First-principles data

Q: What does PBEsol give for the band of the rock of CH3 bonded to N (mixed with the antisymmetric N-C stretch of CH3 bonded to N; the 4th highest in wavenumber of 4 such; one mode per cell) at the reacting site after the step O-H* + SiMe2(NMe2)2 → O-SiMe2(NMe2)* + HNMe2 on hydroxylated (101) face of α-cristobalite SiO$_{2}$ with 4.9 OH nm⁻² present as single silanols (1.6 nm² cell) (remark: not checked against measurements; the product may have lower forms; rough, from few k-points)?
A: The infrared intensity per cell, sum of the two in-plane polarizations is 2.3 km/mol.

Q: What does rev-vdW-DF2 give for the band of the wag of SiH2 bonded to C and Ge (mixed with the rock of CH3 bonded to Si; one mode per cell) at the reacting site after the step SiH3CH3(g) → SiH2CH3* + H* (at neighbouring atoms of two dimers in one row (bare Si and bare Ge)) on clean Si(001)-2×1 (2.4 nm² cell) (remark: not checked against measurements; the product may have lower forms)?
A: The infrared intensity per cell for polarization perpendicular to the surface is 6.0 km/mol.

Task: estimate the r2SCAN+rVV10 result for the band of the scissor of NH2 bonded to Si (2 modes per cell) at the reacting site before the step N-H* + SiH3(NiPr2) → N-SiH3* + HNiPr2 on β-phase Si$_{3}$N$_{4}$ (0001) surface with areal densities of 6.0 NH$_{2}$/nm² and 6.0 NH/nm² (1.5 nm² cell) (remark: not checked against measurements).
Answer: infrared intensity per cell for polarization perpendicular to the surface 61 km/mol

Q: What does PBEsol give for the band of the rock of CH3 bonded to Si (mixed with the antisymmetric Si-C stretch of CH3 bonded to Si; the 2nd highest in wavenumber of 3 such; 2 modes per cell) at the reacting site after the step Ge-H* + SiMe3(NMe2) → Ge-SiMe3* + HNMe2 on H-saturated Ge(100)-2×1 (two H per dimer, one on each Ge) (1.3 nm² cell) (remark: not checked against measurements; the product may have lower forms)?
A: The infrared intensity per cell for polarization perpendicular to the surface is 0.6 km/mol.

Q: What does r2SCAN+rVV10 give for the band of the bend of OH bonded to two Al (the 2nd highest in wavenumber of 3 such; 2 modes per cell) at the reacting site before the step O-H* + SiMe2(NMe2)2 → O-SiMe2(NMe2)* + HNMe2 on hydroxylated alpha-Al$_{2}$O$_{3}$ (0001) carrying 15.3 × 10¹⁴ bridging OH/cm² (1.4 nm² cell) (remark: not checked against measurements; less sure, as it couples to atoms that were held)?
A: The infrared intensity per cell for polarization perpendicular to the surface is 4.6 km/mol.